Computed values

## rhombohedral Bi, uniaxial [11̄00] strain of -3%
GGA-PBEsol results
energy relative to the unstrained cell: 5.392 meV/atom
uniaxial stress, positive in tension: -1.514 GPa

## Ta₃CN₂ (space group P3̄m1)
GGA-PBE results
density of states within about 0.4 eV of the Fermi level: 0.376 states/eV per atom